{"formula": "CoB", "sg": "Pnma", "case": "(010) surface, 7.6 Å film", "xc": "PBEsol", "specific surface energy [J/m2]": 3.5}
{"formula": "CoNi2Cu2(110)", "sg": "I4/mmm", "case": "7.0 Å film", "xc": "PBEsol", "specific surface energy [J/m2]": 2.4}
{"formula": "Li3Mg2(100)", "sg": "C2/m", "case": "7.2 Å film", "xc": "MACE-MPA-0 (machine-learned potential)", "specific surface energy [J/m2]": 0.7}
{"formula": "Ba(111)", "sg": "Fm-3m", "case": "10.7 Å film", "xc": "WC", "remark": "doubtful: it includes the strain energy of another functional's geometry", "specific surface energy [J/m2]": 0.3}
{"formula": "BaTl2", "sg": "P63/mmc", "case": "(10-11) surface, 8.0 Å film", "xc": "PW91", "remark": "doubtful: it includes the strain energy of another functional's geometry", "specific surface energy [J/m2]": 0.5}
{"formula": "alpha-Ga(010)", "case": "11.5 Å film", "lab value": "Ga (Cmce): mean surface energy 0.77 J/m² (293 K)", "xc": "LDA", "specific surface energy [J/m2]": 1.2}
{"formula": "Ti", "sg": "Fm-3m", "case": "(110) surface, 10.0 Å film", "lab value": "Ti (phase not stated): mean surface energy 1.69 J/m² (at the melting point)", "xc": "CHGNet 0.3.0 (machine-learned potential)", "specific surface energy [J/m2]": 1.0}
{"formula": "PtNi5(110)", "sg": "Pmmm", "case": "6.3 Å film", "xc": "PET-OMat-S (machine-learned potential)", "specific surface energy [J/m2]": 1.9}
{"formula": "LiInAsCl(11-20)", "sg": "R3m", "case": "4.2 Å film", "xc": "MACE-MPA-0 (machine-learned potential)", "specific surface energy [J/m2]": 0.4}
{"formula": "NaYAgIn", "sg": "P4mm", "case": "(110) surface, 7.7 Å film", "xc": "LDA", "remark": "doubtful: it includes the strain energy of another functional's geometry", "specific surface energy [J/m2]": 0.9}
{"formula": "TiSi(100)", "sg": "Cmmm", "case": "9.0 Å film", "xc": "r2SCAN", "remark": "doubtful: it includes the strain energy of another functional's geometry", "specific surface energy [J/m2]": 1.6}
{"formula": "WMoSi4", "sg": "P4/mmm", "case": "(110) surface, 9.0 Å film", "xc": "PBEsol", "specific surface energy [J/m2]": 2.5}
{"formula": "Al6P3As2Sb(100)", "sg": "C2", "case": "12.0 Å film", "xc": "PBE", "remark": "doubtful: it includes the strain energy of another functional's geometry", "specific surface energy [J/m2]": 0.8}
{"formula": "Cd2SnO4", "sg": "Pbam", "case": "(010) surface, 5.0 Å film", "xc": "LDA", "remark": "doubtful: it includes the strain energy of another functional's geometry", "specific surface energy [J/m2]": 1.1}
{"formula": "alpha-MoSi2(001)", "case": "15.6 Å film", "xc": "SevenNet-l3i5 (machine-learned potential)", "specific surface energy [J/m2]": 1.7}
{"formula": "rocksalt YN(110)", "case": "5.1 Å film", "xc": "PET-OMAD-S (machine-learned potential)", "specific surface energy [J/m2]": 2.7}
{"formula": "WGeSi(110)", "sg": "I4mm", "case": "4.6 Å film", "xc": "rev-vdW-DF2", "specific surface energy [J/m2]": 2.1}
{"formula": "InGa2As3(11-20)", "sg": "P3m1", "case": "8.3 Å film", "xc": "vdW-DF-cx", "remark": "doubtful: it includes the strain energy of another functional's geometry", "specific surface energy [J/m2]": 0.6}
{"formula": "Ti2CO2(100)", "sg": "I-4m2", "case": "6.5 Å film", "xc": "MACE-MPA-0 (machine-learned potential)", "specific surface energy [J/m2]": 0.1}
{"formula": "ordered ZnS0.5Se0.5(11-20)", "sg": "P3m1", "case": "7.8 Å film", "xc": "LDA", "specific surface energy [J/m2]": 0.6}
{"formula": "ordered Sc0.5Al0.5N(001)", "sg": "I41/amd", "case": "4.2 Å film", "xc": "rev-vdW-DF2", "remark": "doubtful: it includes the strain energy of another functional's geometry", "specific surface energy [J/m2]": 1.6}
{"formula": "SrGeTeS6(11-20)", "sg": "P312", "case": "12.7 Å film", "xc": "r2SCAN", "remark": "doubtful: it includes the strain energy of another functional's geometry", "specific surface energy [J/m2]": -0.6}
{"formula": "Au(111)", "case": "7.1 Å film", "lab value": "Au (Fm-3m): mean surface energy 1.35 J/m² (solid-vapor)", "xc": "EAM (force field)", "specific surface energy [J/m2]": 1.2}
{"formula": "Ti2Sn(11-20)", "sg": "P63/mmc", "case": "4.7 Å film", "xc": "PBEsol", "specific surface energy [J/m2]": 1.5}
{"formula": "HfSi", "sg": "P63/mmc", "case": "(10-10) surface, 6.5 Å film", "xc": "PET-OMat-S (machine-learned potential)", "specific surface energy [J/m2]": 1.3}
{"formula": "LiZrSiP", "sg": "P4/nmm", "case": "(100) surface, 7.1 Å film", "xc": "PET-OMat-S (machine-learned potential)", "specific surface energy [J/m2]": 1.7}
{"formula": "NbVO5(010)", "sg": "Cm", "case": "3.7 Å film", "xc": "r2SCAN+D3(BJ)-ATM", "specific surface energy [J/m2]": 0.7}
{"formula": "Mo3InSe3(0001)", "sg": "P63/m", "case": "11.2 Å film", "xc": "MACE-MPA-0 (machine-learned potential)", "specific surface energy [J/m2]": 0.7}
{"formula": "CoPd(100)", "sg": "Pmmn", "case": "6.6 Å film", "xc": "PET-OMat-S (machine-learned potential)", "specific surface energy [J/m2]": 1.8}
{"formula": "tetragonal rutile VO2(100)", "case": "6.9 Å film", "xc": "PET-OMat-S (machine-learned potential)", "specific surface energy [J/m2]": 1.0}
{"formula": "Heusler NbRu2Al(110)", "case": "6.6 Å film", "xc": "r2SCAN", "remark": "doubtful: it includes the strain energy of another functional's geometry", "specific surface energy [J/m2]": 2.8}
{"formula": "GaAl2Sb3(11-20)", "sg": "P3m1", "case": "8.8 Å film", "xc": "PBE", "specific surface energy [J/m2]": 0.5}